Computed values

(010) GeSiC surface (Imm2, #44), 5.1 Å slab / PBEsol / density of states within about 0.2 eV of the Fermi level 0.419 states/eV per atom
IrSe$_2$ (iridium diselenide) (C2/m, #12) / r²SCAN / density 9.911 g/cm³ / mean distance to the nearest neighbour 2.467 Å / lattice constant a 18.64 Å / lattice constant b 3.759 Å / lattice constant c 5.024 Å / β of the conventional cell 90.03 °
In$_4$AlAs$_5$ (Cm, #8) / PET-OMat-S (machine-learned potential) (remark: without LO-TO splitting) / highest zone-center phonon 321 cm⁻¹
Bi$_2$SbAsSe$_3$Te$_3$ (Pm, #6) / r2SCAN+D3(BJ) (remark: doubtful: it includes the strain energy of another functional's geometry) / formation energy -0.24 eV per atom
Nb3Al5 (Pmmm), neutral Al vacancy (site 2 of 4), 32-atom cell, Nb-rich / RPBE (remark: doubtful: it includes the strain energy of another functional's geometry) / formation energy 0.82 eV
Nb$_3$AlCN$_3$ (Pmm2, #25) / r²SCAN / density of states within about 0.4 eV of the Fermi level 0.320 states/eV per atom
In3GaSb4 (P-43m) / r²SCAN / highest zone-centre vibration of the computed cell 191.7 cm⁻¹ / energy of mixing from InSb and GaSb in the F-43m structure 12.55 meV/atom
Ti$_2$NbN$_3$ (P$\bar{3}$m1, #164) / PBEsol / volume 9.7 Å³ per atom
Ta5NbN3 (Cm) / AM05 / density of states within about 0.4 eV of the Fermi level 0.369 states/eV per atom
PbSnSe$_2$ (P1, #1), Au on the Pb site (site 1 of 3), on 1 of 6 sublattice sites / PET-OMAD-S (machine-learned potential) / substitution energy 1.44 eV
(11$\bar{2}$0) L11 NiCu surface, 7.4 Å slab / r²SCAN / work function 4.32 eV
CsRbLiInCl6 (F-43m) / LDA (remark: doubtful: it includes the strain energy of another functional's geometry) / formation energy -1.85 eV per atom
Nb2SC (Imm2), (010) surface, 9.5 Å film / PET-MAD-S 1.6 (machine-learned potential) / surface energy 2.36 J/m²
HfGeSi$_4$N$_8$ (Pm, #6) / PBEsol / highest zone-centre vibration of the computed cell 1065 cm⁻¹
(11$\bar{2}$0) α-lithium aluminate surface, 14.0 Å slab / AM05 (remark: doubtful: it includes the strain energy of another functional's geometry) / surface energy 2.07 J/m²
SiC7 (P-42m), B substituting for C (site 1 of 3), under +0.8% of biaxial strain in the (001) plane, 1 in 28 / PBE / lattice constant a 3.842 Å / lattice constant c 3.808 Å / mean distance from the doped site to its 4 nearest neighbours 1.715 Å / change in volume per atom 0.303 %
ReMoO6 (P4mm), V substituting for Mo, 1 in 4 / PBE (remark: doubtful) / substitution energy -0.39 eV
Sb$_4$Ga$_2$Se$_6$Te$_3$ (Cm, #8), 2D slab, 2-layer / PBE+D3 (remark: doubtful) / electron affinity 4.12 eV
VNiSi (F$\bar{4}$3m, #216) / PBEsol / bulk modulus 184 GPa
NbS$_2$ (niobium disulfide) (P6$_3$/mmc, #194) / optB86b-vdW (remark: doubtful) / density of states within about 0.4 eV of the Fermi level 0.682 states/eV per atom
WMo3SeTe7 (Pm), sheet, 1 layer / rev-vdW-DF2 (remark: doubtful: it includes the strain energy of another functional's geometry) / formation energy -0.11 eV per atom
NbWSe$_2$Te$_2$ (P3m1, #156) / PBE+D3(BJ) / lattice constant a 3.450 Å / lattice constant c 13.07 Å
Ga$_4$Al$_2$P$_5$As (Pmm2, #25), neutral Ga-on-P antisite (site 2 of 5), simulation box of 48 atoms / PBEsol / mean outward shift of the defect site's first shell of neighbours 0.083 Å / largest shift of a host atom 0.091 Å
In$_3$Al$_3$As$_2$Sb$_4$ (P3m1, #156), neutral Al vacancy defect (site 2 of 3), 48 atoms per supercell, pure elements as reference / PET-OMat-S+D3(BJ) (machine-learned potential) / formation energy 2.43 eV
W2Co2CSe (Pmn21), (100) surface, 7.6 Å film / PBEsol / work function 4.76 eV
KYF2I2 (R3m) / PBE+D3(BJ) / lattice constant a 4.194 Å / lattice constant c 32.09 Å
BiSbTe$_3$, neutral Bi vacancy defect in a sheet, simulation box of 20 atoms / PBEsol (remark: doubtful) / work function 5.26 eV
Na3ScCl6 (P21/c), (010) surface, 14.4 Å film / PBE / ionization energy 7.11 eV
CoPdNi (P3m1, #156) / EAM (force field) / shear modulus (Hill average) 55.82 GPa / Young's modulus (Hill average) 150.0 GPa / elastic constant C11 254.7 GPa / elastic constant C12 122.7 GPa / elastic constant C13 104.6 GPa / elastic constant C33 268.9 GPa
L12 ScIr3 (Pm-3m) / LDA / density of states within about 0.2 eV of the Fermi level 1.012 states/eV per atom / mean Fermi velocity 4.082 10⁵ m/s
Hf$_3$GeO$_8$ (P$\bar{4}$3m, #215), Y on the Hf site, on 1 of 6 sublattice sites / PBE0 (remark: doubtful) / theoretical widest gap near the Fermi level 6.110 eV / net spin moment of the cell 0.234 μB / largest spin moment on one atom 0.031 μB
Hf$_3$Zr$_2$S$_{10}$ (C2/m, #12), 2D slab, 2-layer / PBE+D3(BJ) / cleavage energy 0.43 J/m²